First-principles data

Formula & Space group & Functional & Energy of formation [eV/atom] \\
\hline
L10 FeNi & No. 123 & DFT-r2SCAN & -0.10 \\
Hf2TiTaN & P4/mmm & DFT-r2SCAN & -0.77 \\
Pd2Bi2Te & Cmc21 & DFT-r2SCAN & -0.24 \\
Cs4Au2BiAs & No. 38 & r²SCAN+rVV10 & -0.58 \\
Ca5Ge2Te2 & No. 64 & r²SCAN+rVV10 & -1.30 \\
V6CrRu5 & No. 71 & DFT-r2SCAN & -0.31 \\
ZnPtF6 & No. 163 & DFT-r2SCAN & -1.95 \\
EuNb6Cl18 & No. 148 & r²SCAN+rVV10 & -1.77 \\
SrCaPd2 & No. 123 & DFT-r2SCAN & -0.57 \\
CuRuI6 & C2/m & r²SCAN+U+rVV10 & -0.08 \\
Ce2USe4 & No. 122 & r²SCAN+rVV10 & -1.99 \\
RbScInTe3 & No. 11 & r²SCAN+rVV10 & -1.07 \\